DFT results

ZrPt2Cu (No. 59) by r2SCAN meta-GGA → Zr-4d N(EF) per eV per Zr atom 0.54, Pt-5d N(EF) per eV per Pt atom 0.15, Cu-3d N(EF) per eV per Cu atom 0.095
Li7IrO6 (No. 146) by r2SCAN meta-GGA → θCW -22 K
CeNiRhAs2 (No. 129) by r2SCAN meta-GGA → magnetization M 0.00 Bohr magnetons per atom
NiPt2Zn (Cmmm) by r2SCAN meta-GGA → CIELAB lightness 82, color coordinate a* 1, CIE b* 0.00, chroma C* 1
Ba3Y2O6 (No. 55) by r2SCAN meta-GGA → n-type DOS effective mass 0.92 m₀, Nc at 300 K 2.2e+19 cm^-3, energy separation between the two lowest conduction bands 0.00 eV, hole mass 3.1 m₀, DOS effective mass m*_DOS (holes) 4.2 m₀, effective density of states in the valence band at 300 K 2.2e+20 cm^-3
CaCrB3O7 (Cmme) by r2SCAN+U → bulk modulus divided by modulus of rigidity 1.56, speed of longitudinal sound waves 9.81 km/s, S-wave velocity VS 5.76 km/s, average speed of sound 6.39 km/s, θ_Debye 923 K, glass limit of κ_lat 2.8 W/m-K
Ba2Sn3O8 (C2/m) by r2SCAN meta-GGA → n-type DOS effective mass 0.39 m₀, Nc at 300 K 6e+18 cm^-3, energy separation between the two lowest conduction bands 3.10 eV, hole mass 2.7 m₀, DOS effective mass m*_DOS (holes) 4.4 m₀, effective density of states in the valence band at 300 K 2.3e+20 cm^-3
RhPdPtCu (No. 99) by r2SCAN meta-GGA → σ_abs/V for a small spherical nanoparticle in water at λ = 400–700 nm 13 μm²/μm³, σ_abs/V for a small spherical nanoparticle in water at λ = 700–1350 nm 2.6 μm²/μm³